An O atom (bonded to 1 In, 1 Ga and 1 Zn; 2.94 Å from the defect) at an O vacancy holding one H (charge +1; as H on metal; the missing O was bonded to 1 In, 1 Ga and 1 Zn; nearest metals Zn at 1.9 Å, In at 2.2 Å, Zn at 2.7 Å, Ga at 2.9 Å and In at 3.2 Å) in amorphous InGaZnO4 of low density (5.24 g/cm³) was studied in HSE06 on r2SCAN geometries (remark: such values missed their lab check; a learned potential made the glass), where its oxygen-17 quadrupolar coupling C_Q equals 5.95 MHz.